Calculated properties

At the DFT (r2SCAN) level, an orthorhombic NiLaSi₂(0 0 1) slab in Cmcm (spin polarization neglected) shows a surface energy of 1.4 J/m².

At the Boltzmann equation in r²SCAN+U level, MoSi2O6 in C2/c shows a share of the lattice thermal conductivity that is tunnelling between modes at 300 K by the Boltzmann equation in r2SCAN+U of 9.35 % and a mean width of the phonons, as a share of their frequency, at 300 K by the Boltzmann equation in r2SCAN+U of 2.02 %.

According to Boltzmann equation in r²SCAN+rVV10, hexagonal ScHBr₂ in P6₃/mmc has a share of the lattice thermal conductivity that is tunnelling between modes at 300 K by the Boltzmann equation in r2SCAN of 1.00 %, a ratio of the best direction's lattice thermal conductivity to the worst's at 300 K by the Boltzmann equation in r2SCAN of 13.48, a lattice thermal conductivity in r2SCAN with dispersion forces at 300 K in the worst direction of 1.15 W/(m K), a mean width of the phonons, as a share of their frequency, in r2SCAN with dispersion forces at 300 K of 1.6 % and a mean lattice thermal conductivity at 300 K by the Boltzmann equation in r2SCAN of 10.70 W/(m K).

According to r²SCAN+D3, rhombohedral SbSiTe₃ in R-3 has a volume of 32 Å³ per atom.

At the DFT (r2SCAN) level, the (110) surface of BaTi2Nb2O6 in P4/mmm shows a surface energy of 1.3 J/m².

According to Meep, on r²SCAN with the gap of HSE06, monoclinic strontium tellurite in P2₁/c has an efficiency of a flat lens's zone at 532 nm of 21 %.

According to DFT (r2SCAN), the (101) surface of Na4PbO4 in P-1 has an ionization potential of 4.8 eV.

According to Boltzmann equation in the hybrid HSE06, InAlO3 in P63/mmc has a share of the lattice thermal conductivity that is tunnelling between modes at 300 K by the Boltzmann equation in HSE06 of 1.03 %, a ratio of the best direction's lattice thermal conductivity to the worst's at 300 K by the Boltzmann equation in HSE06 of 1.17, a lattice thermal conductivity in its worst direction at 300 K by the Boltzmann equation in HSE06 of 24.50 W/(m K), a mean width of the phonons, as a share of their frequency, in HSE06 at 300 K of 1.1 % and a mean lattice thermal conductivity at 300 K by the Boltzmann equation in HSE06 of 27.36 W/(m K).

At the hybrid DFT (HSE06) level, Dy2TeS2 in Pnma shows a volume of 24 Å³ per atom.

According to DFT (r2SCAN), orthorhombic IrLa₃Si₂ in Pnma has a shear modulus of 28 GPa and a Young's modulus of 72 GPa.

According to Meep, on r²SCAN with the gap of HSE06, n = 3 Ruddlesden–Popper Ti₃Sr₄O₁₀ has an efficiency of a flat lens's zone at 532 nm of 40.2 %.

At the r²SCAN+rVV10 level, monoclinic Zn₃SbI₃ in Pm shows a volume of 33 Å³ per atom.